DFT results

DFT (r2SCAN) predicts that the (0001) surface of Rb2Pt3Tl4Pb (P6/mmm) has a surface energy per unit area of 0.0 J m⁻².